{"formula": "WSnS₂Se₂", "case": "Te substitutional on Se (2-fold site) in a sheet, 8.33% Te", "xc": "HSE06", "density of states within about 0.4 eV of the Fermi level [states/eV per atom]": 0.242}
{"formula": "Au₅SiSb", "sg": "P4/mmm", "xc": "r²SCAN-L", "remark": "doubtful", "density of states within about 0.4 eV of the Fermi level [states/eV per atom]": 0.285}
{"formula": "Ti₄AgCu₃Al₄", "sg": "Amm2", "xc": "GGA-PBEsol", "density of states within about 0.4 eV of the Fermi level [states/eV per atom]": 0.833, "spin polarisation near the Fermi level [%]": -4.50, "largest spin moment on one atom [μB]": 0.894}
{"formula": "In₃Ag₅", "sg": "Amm2", "xc": "r²SCAN+SOC", "density of states within about 0.4 eV of the Fermi level [states/eV per atom]": 0.254}
{"formula": "Ti₃Nb₂Ge₃", "sg": "P6₃/mcm", "case": "neutral vacant Ge site, 32-atom cell", "xc": "HSEsol", "density of states within about 0.4 eV of the Fermi level [states/eV per atom]": 0.513}
{"formula": "B2 CoAl", "sg": "Pm-3m", "case": "Ge substituting for Al, 1 in 16", "xc": "optB88-vdW", "density of states within about 0.4 eV of the Fermi level [states/eV per atom]": 0.571}
{"formula": "AuGa₂Se₄", "sg": "P4̄2m", "case": "Fe substitutional on Ga, 1 in 8", "xc": "r²SCAN", "density of states within about 0.4 eV of the Fermi level [states/eV per atom]": 0.367}
{"formula": "Nb₂Ru₄LiIn", "sg": "P4/mmm", "xc": "r²SCAN", "density of states within about 0.4 eV of the Fermi level [states/eV per atom]": 0.730, "energy of mixing from NbRu2Li and NbRu2In in the Fm-3m structure [meV/atom]": 34.19}
{"formula": "ordered HfSSe₀.₅Te₀.₅", "sg": "P1", "xc": "LDA", "density of states within about 0.4 eV of the Fermi level [states/eV per atom]": 0.177}
{"formula": "WReSe4", "case": "sheet", "xc": "GGA-PBEsol", "density of states within about 0.4 eV of the Fermi level [states/eV per atom]": 0.345}
{"formula": "Cu2Sb-type manganese aluminum germanide", "case": "Pb substitutional on Ge, 1 in 8", "xc": "HISS", "density of states within about 0.4 eV of the Fermi level [states/eV per atom]": 0.291, "spin polarisation near the Fermi level [%]": -13.80, "net spin moment of the cell [μB]": 31.48, "largest spin moment on one atom [μB]": 4.228}
{"formula": "W2B", "sg": "I4/mcm", "case": "Y substituting for W, 1 in 16", "xc": "GGA-PBEsol", "density of states within about 0.4 eV of the Fermi level [states/eV per atom]": 0.508}
{"formula": "A-type diplutonium trioxide", "xc": "PBEsol+U", "remark": "doubtful", "density of states within about 0.4 eV of the Fermi level [states/eV per atom]": 0.741, "spin polarisation near the Fermi level [%]": 100}
{"formula": "WPd₁₂", "sg": "Im3̄", "xc": "GGA-PBEsol", "density of states within about 0.4 eV of the Fermi level [states/eV per atom]": 1.135}
{"formula": "Cu₂ZrTe₃", "sg": "C2/m", "case": "Bi substitutional on Te (next to 2 Cu and 2 Zr), 1 in 12", "xc": "HSEsol", "density of states within about 0.4 eV of the Fermi level [states/eV per atom]": 0.190}
{"formula": "Mg₄Ta₃MnN₈", "sg": "R3̄m", "xc": "r²SCAN+rVV10", "density of states within about 0.4 eV of the Fermi level [states/eV per atom]": 0.257, "spin polarisation near the Fermi level [%]": 32.15, "largest spin moment on one atom [μB]": 3.933}
{"formula": "ordered WSe₁.₅Te₀.₅", "case": "S substitutional on Se (site 1 of 3) in a sheet, 8.33% S", "xc": "GGA-PBEsol", "density of states within about 0.4 eV of the Fermi level [states/eV per atom]": 0.234}
{"formula": "Ag₄SnSe₅", "sg": "I4/m", "case": "neutral Se-on-Ag antisite defect, 40-atom cell", "xc": "r²SCAN", "density of states within about 0.4 eV of the Fermi level [states/eV per atom]": 0.401}
{"formula": "La2AgCu", "sg": "Pmn21", "xc": "r²SCAN+D3(BJ)-ATM+SOC", "density of states within about 0.4 eV of the Fermi level [states/eV per atom]": 0.861}
{"formula": "Hf4AuGeN2", "sg": "P-6m2", "xc": "r²SCAN", "density of states within about 0.4 eV of the Fermi level [states/eV per atom]": 0.368}
{"formula": "TaCo4Cu", "sg": "F-43m", "case": "neutral Cu-on-Co antisite, 24-atom cell", "xc": "LDA", "density of states within about 0.4 eV of the Fermi level [states/eV per atom]": 1.310, "spin polarisation near the Fermi level [%]": -29.02, "net spin moment of the cell [μB]": 6.642, "largest spin moment on one atom [μB]": 0.543}
{"formula": "KVS2O8", "sg": "C2/m", "case": "neutral O vacancy (site 3 of 3), 36-atom cell", "xc": "GGA-PBEsol", "density of states within about 0.4 eV of the Fermi level [states/eV per atom]": 0.273, "spin polarisation near the Fermi level [%]": 100, "net spin moment of the cell [μB]": 6, "largest spin moment on one atom [μB]": 1.708}
{"formula": "Ag₃AsO₄ (trisilver arsenate)", "sg": "P4̄3n", "case": "Zn substitutional on As, 1 in 4", "xc": "GGA-PBEsol", "density of states within about 0.4 eV of the Fermi level [states/eV per atom]": 0.476}
{"formula": "Ti₃Co₂Au₃", "sg": "P6̄2m", "xc": "r²SCAN", "density of states within about 0.4 eV of the Fermi level [states/eV per atom]": 0.660}